Calculated properties

KRb2YI6 (space group R-3, rhombohedral); r²SCAN; m_h* (harmonic average over directions) 0.941 mₑ; frequency of the highest optical mode at Γ in the computed cell 157.3 cm⁻¹; mixing energy relative to Rb3YI6 and K3YI6 in the R-3 structure -5.320 meV atom⁻¹
ordered Cs2AuSb0.5As0.5 (space group Amm2, orthorhombic); DFT-LDA; m_h* (harmonic average over directions) 0.874 mₑ
Rb2ZnGeTe4 (space group I-42m); rSCAN; m_h* (harmonic average over directions) 0.682 mₑ
CuAg2VTe4 (space group P-42m, tetragonal); r²SCAN; m_h* (harmonic average over directions) 0.585 mₑ; Hill-averaged shear modulus G_H 11.30 GPa; aggregate Young's modulus Y (VRH) 29.25 GPa; frequency of the highest optical mode at Γ in the computed cell 276.4 cm⁻¹; VRH Poisson's ratio 0.294; longitudinal acoustic velocity (polycrystalline average) 2.589 km/s
ordered RbAgSe0.5Te0.5 (space group P-6m2, hexagonal); r²SCAN (remark: doubtful: the gap is so narrow that the bands may be inverted); m_h* (harmonic average over directions) 0.175 mₑ
ordered KSbS0.5TeSe0.5 (space group P1, triclinic); GGA-PBEsol; m_h* (harmonic average over directions) 0.430 mₑ; Hill-averaged shear modulus G_H 6.08 GPa; aggregate Young's modulus Y (VRH) 15.87 GPa; VRH Poisson's ratio 0.305; longitudinal acoustic velocity (polycrystalline average) 2.283 km/s
LiZnSBr (space group P3m1, trigonal); GGA-PBEsol; m_h* (harmonic average over directions) 0.434 mₑ; Hill-averaged shear modulus G_H 16.52 GPa; aggregate Young's modulus Y (VRH) 44.11 GPa; C11 81.92 GPa; C12 38.13 GPa
sodium tribromide (NaBr3) (space group P-1, triclinic); MS-PBEl (remark: doubtful); m_h* (harmonic average over directions) 4.088 mₑ
SrCaGe (space group F-43m, cubic); GLLB-SC (remark: doubtful); m_h* (harmonic average over directions) 0.680 mₑ
TiAs2S6 (space group R3, rhombohedral); r2SCAN+D3(BJ)-ATM; m_h* (harmonic average over directions) 1.451 mₑ
ordered In0.5Ga0.5S0.75Te0.25 (space group Cm, monoclinic); rVV10; m_h* (harmonic average over directions) 0.240 mₑ; Hill-averaged shear modulus G_H 16.10 GPa; aggregate Young's modulus Y (VRH) 41.03 GPa; frequency of the highest optical mode at Γ in the computed cell 304.1 cm⁻¹; VRH Poisson's ratio 0.275
Na2KPS4 (space group I-42m); GGA-PBEsol; m_h* (harmonic average over directions) 1.508 mₑ; C11 52.49 GPa; C12 15.16 GPa; C13 15.52 GPa; C33 28.93 GPa